Simulation summary

compound & symmetry & functional & width of the hyperbolic region [eV] & mean imaginary part of the interband dielectric function from 800 to 2500 nm \\
\hline
Se2Ti & R-3m, rhombohedral & r2SCAN+rVV10 & 0.07 & 14 \\
BeC2Th2 & I4/mmm, tetragonal & DFT (r2SCAN) & 0.00 & 11 \\